First-principles data

We ran rSCAN on Ga8HfMn3 (space group No. 156) and found that its net moment is 0.93 μB per atom.
When Br2Cr (space group No. 12) is calculated with EV93, the net moment is 0.00 μB per atom.
We ran HSE12s on Fe3Mn2Ni6Pd (space group No. 25) (remark: doubtful: the cell isn't fully relaxed) and found that its net moment is 2.07 μB per atom.
When S3V (space group No. 2) (shear strain of +1.5% between the [100] and [010] directions) is calculated with rVV10, the net moment is 0.00 μB per atom.